crystal; space group; functional; result
yttrium orthoborate; Cmcm; hybrid DFT (HSE06); "calculated smallest direct gap 7.14 eV; calculated fundamental gap including spin–orbit effects 7.10 eV; density 4.53 g/cc; energy above the lowest-energy combination of other phases -93 meV per atom"
AgGaTeSe; I2_12_12_1; hybrid DFT (HSE06); calculated smallest direct gap 1.33 eV
LiCdCl3; C2/m; hybrid DFT (HSE06); "calculated smallest direct gap 5.30 eV; calculated fundamental gap including spin–orbit effects 5.17 eV"
AgPS3; C2/m; hybrid DFT (HSE06); "calculated smallest direct gap 2.63 eV; calculated fundamental gap including spin–orbit effects 2.34 eV"
RbCu2S3; C2/m; r2SCANh; "calculated smallest direct gap 1.31 eV; calculated fundamental gap including spin–orbit effects 1.30 eV; density 3.92 g/cc; energy above the lowest-energy combination of other phases 151 meV per atom"
Y2P4O13; C222_1; hybrid DFT (HSE06); calculated smallest direct gap 7.61 eV
CaCu2Se2; P-3m1; hybrid DFT (HSE06); calculated smallest direct gap 1.87 eV
Ti6VO12; P1; r2SCAN+U; calculated smallest direct gap 0.59 eV
Na4Al3Si3O12(OCN); Ccc2; hybrid DFT (HSE06); calculated smallest direct gap 6.03 eV
GeAs4Se8; F-43m; hybrid DFT (HSE06); calculated smallest direct gap 1.49 eV
perovskite yttrium orthochromite; -; r2SCAN+U; calculated smallest direct gap 3.05 eV
rubidium closo-dodecaborate; Fm-3; hybrid DFT (HSE06); calculated smallest direct gap 6.70 eV